{"compound": "Fe6RuIr intermetallic", "space_group": "P-6m2", "system": "1 + 1 superlattice", "method": "PBEsol", "density of states within about 0.4 eV of the Fermi level [states/eV per atom]": 1.199}
{"compound": "Ti2Ir2SiGe", "space_group": "Pmn21", "method": "LDA", "density of states within about 0.4 eV of the Fermi level [states/eV per atom]": 0.671}
{"compound": "HfV3", "space_group": "P4/nmm", "method": "r2SCAN+D3(BJ)", "density of states within about 0.4 eV of the Fermi level [states/eV per atom]": 1.439}
{"compound": "ZrTiIr6 intermetallic", "space_group": "R-3m", "system": "2 + 2 superlattice", "method": "r2SCAN", "density of states within about 0.4 eV of the Fermi level [states/eV per atom]": 0.699}
{"compound": "Nb2Mo5W5", "space_group": "P2/c", "system": "2 + 2 superlattice", "method": "HSE06", "density of states within about 0.4 eV of the Fermi level [states/eV per atom]": 0.369}
{"compound": "ThSi2-type uranium disilicide", "method": "PBEsol+SOC", "density of states within about 0.4 eV of the Fermi level [states/eV per atom]": 1.747}
{"compound": "BaAu3Ga intermetallic", "space_group": "I4mm", "method": "vdW-DF-cx", "density of states within about 0.4 eV of the Fermi level [states/eV per atom]": 0.430}
{"compound": "FeCoPt6 intermetallic", "space_group": "Fm-3m", "system": "1 + 1 superlattice", "method": "MVS", "density of states within about 0.4 eV of the Fermi level [states/eV per atom]": 0.872, "spin polarisation near the Fermi level [%]": -60.71, "largest spin moment on one atom [μB]": 3.449}
{"compound": "zirconium titanium telluride ZrTiTe2", "space_group": "P-6m2", "system": "1 + 1 superlattice", "method": "r2SCAN", "density of states within about 0.4 eV of the Fermi level [states/eV per atom]": 0.366}
{"compound": "Y2AlSn2 intermetallic", "space_group": "Immm", "method": "BLYP", "density of states within about 0.4 eV of the Fermi level [states/eV per atom]": 0.551}
{"compound": "Sc2MnFeCoAl", "space_group": "P21/m", "system": "1 + 1 superlattice", "method": "r2SCAN", "density of states within about 0.4 eV of the Fermi level [states/eV per atom]": 0.838, "spin polarisation near the Fermi level [%]": -25.40, "largest spin moment on one atom [μB]": 2.568}
{"compound": "Ti10VCr intermetallic", "space_group": "P-62m", "system": "1 + 1 superlattice", "method": "TM", "density of states within about 0.4 eV of the Fermi level [states/eV per atom]": 1.387, "spin polarisation near the Fermi level [%]": 12.23, "largest spin moment on one atom [μB]": 2.684}
{"compound": "zirconium niobium molybdenum silicide ZrNbMo2Si2", "space_group": "Pmn21", "method": "LDA", "density of states within about 0.4 eV of the Fermi level [states/eV per atom]": 0.616}
{"compound": "A15 Mo3Si", "space_group": "Pm-3n", "method": "mBEEF", "density of states within about 0.4 eV of the Fermi level [states/eV per atom]": 0.460}
{"compound": "Zr2Ti2Ag intermetallic", "space_group": "Cmmm", "system": "1 + 1 superlattice", "method": "HSE06", "density of states within about 0.4 eV of the Fermi level [states/eV per atom]": 0.797}
{"compound": "TmPdSb", "space_group": "F-43m", "method": "PBEsol", "density of states within about 0.4 eV of the Fermi level [states/eV per atom]": 2.523, "spin polarisation near the Fermi level [%]": -83.23, "largest spin moment on one atom [μB]": 1.490}